GGA-PBE gives CoPt2Ni9 in P4/mmm a mean density of states in a window of roughly ±0.4 eV centred on E_F of 1.471 states/eV per atom, a spin polarisation near the Fermi level of -60.91 % and a largest on-site spin moment of 1.851 Bohr magnetons.
vdW-DF-cx gives Hf2Zr3Ti3N8 in P2/m (biaxial ε_∥ = -4.5%, (001) plane) a mean density of states in a window of roughly ±0.4 eV centred on E_F of 0.316 states/eV per atom, a strain energy per atom of 108.9 meV atom⁻¹ and a mean in-plane stress σ_∥ (positive = tensile) of -40.11 GPa.
r2SCAN+D3(BJ) gives Nb2W2Se5Te3 in Pm a mean density of states in a window of roughly ±0.4 eV centred on E_F of 0.378 states/eV per atom.
r²SCAN gives Ni2PAs in Amm2 a mean density of states in a window of roughly ±0.4 eV centred on E_F of 0.461 states/eV per atom.
GGA-PBEsol gives NbWO4 in Pmn21 (+3% shear, axes [100] and [001]) a mean density of states in a window of roughly ±0.4 eV centred on E_F of 0.417 states/eV per atom, a strain energy per atom of 3.701 meV atom⁻¹ and a shear stress component of 3.490 GPa.
LDA (VWN) predicts that TiMo2NbS8 in P3m1 has a mean density of states in a window of roughly ±0.4 eV centred on E_F of 0.306 states/eV per atom.
r2SCAN+rVV10 predicts that Mo4Se3Te5 in Pm (under 4 GPa) (remark: doubtful: the average over energy may be far from the value at the Fermi level itself, and can even change the other way) has a mean density of states in a window of roughly ±0.4 eV centred on E_F of 0.295 states/eV per atom.
GGA-PBE predicts that Re3MoO12 in Cmmm has a mean density of states in a window of roughly ±0.4 eV centred on E_F of 0.196 states/eV per atom.